Task: estimate the DFT (r2SCAN) result for As₂BaCu₄ [R3̄m].
Answer: lightness in the CIE L*a*b* color space 74, CIELAB a* 1, colour coordinate b* 5 and C* 5

Task: estimate the r²SCAN+rVV10 result for Sr2AgSi [R3m].
Answer: ε″ (interband, 0.5 eV) 28, ε″ (interband, 0.75 eV) 20, ε″ (interband, 1 eV) 14, ε″ (interband, 1.25 eV) 20, ε″ (interband, 1.5 eV) 12 and ε″ (interband, 2 eV) 8.4